First-principles data

ordered Si0.5Ge0.5 (space group No. 166), (0001) biaxial strain, ε = +0.75%
functional: PW91
ΔE vs. the undeformed cell: 1.354 meV atom⁻¹
average in-plane stress (tensile positive): 1.327 GPa

spinel MnO2, -2.25% biaxial (001) strain at constant perpendicular cell length
functional: CHGNet 0.3.0+D3(BJ) (machine-learned potential)
ΔE vs. the undeformed cell: 6.205 meV atom⁻¹
average in-plane stress (tensile positive): -4.038 GPa

HfPtSe4 (space group No. 10), under uniaxial strain of +1.5% in the [001] direction
functional: PBE+D3(BJ)
ΔE vs. the undeformed cell: 0.994 meV atom⁻¹
stress along the uniaxial loading direction (positive for tension): 1.030 GPa

ordered PtNiGe0.25Si1.75 (space group No. 6), (001) biaxial strain, ε = -1.2%
functional: SevenNet-0 (machine-learned potential)
ΔE vs. the undeformed cell: 2.397 meV atom⁻¹
average in-plane stress (tensile positive): -2.329 GPa

HfCl4 (space group No. 13), under uniaxial strain of +0.5% in the [001] direction
functional: PBE+D3(BJ)
ΔE vs. the undeformed cell: -0.038 meV atom⁻¹
stress along the uniaxial loading direction (positive for tension): 0.174 GPa

ordered NaMnP0.25As0.75 (space group No. 99), (100) biaxial strain, ε = -0.8%
functional: SevenNet-l3i5 (machine-learned potential)
ΔE vs. the undeformed cell: 0.338 meV atom⁻¹
average in-plane stress (tensile positive): -0.389 GPa

NbW2Mo (space group No. 10), (001) biaxial strain, ε = +1%
functional: SevenNet-0 (machine-learned potential)
ΔE vs. the undeformed cell: 2.469 meV atom⁻¹
average in-plane stress (tensile positive): 2.416 GPa

ordered Hf0.5Zr0.5Ge0.5Si0.5O4 (space group No. 82), +1.6% biaxial (001) strain at constant perpendicular cell length
functional: PET-MAD-S 1.6+D3(BJ) (machine-learned potential)
ΔE vs. the undeformed cell: 9.791 meV atom⁻¹
average in-plane stress (tensile positive): 9.433 GPa

TaCr3Si4 (space group No. 146), under uniaxial strain of +2% in the [0001] direction
functional: PET-OMat-S (machine-learned potential)
ΔE vs. the undeformed cell: 4.382 meV atom⁻¹
stress along the uniaxial loading direction (positive for tension): 5.223 GPa

alpha-quartz SiO2 (space group P3221), -1% uniaxial strain along [11-20]
functional: PET-MAD-S 1.6 (machine-learned potential)
ΔE vs. the undeformed cell: 0.281 meV atom⁻¹
stress along the uniaxial loading direction (positive for tension): -0.736 GPa

LiNbO3 (space group No. 14), [100] axis strained by -2.25%, remaining dimensions unchanged
functional: PET-OMAD-S (machine-learned potential)
ΔE vs. the undeformed cell: 1.613 meV atom⁻¹
stress along the uniaxial loading direction (positive for tension): -1.879 GPa

Mg3InGaO6 (space group No. 160), [0001] axis strained by -4.5%, remaining dimensions unchanged
functional: DFT-PBEsol
ΔE vs. the undeformed cell: 18.45 meV atom⁻¹
stress along the uniaxial loading direction (positive for tension): -11.04 GPa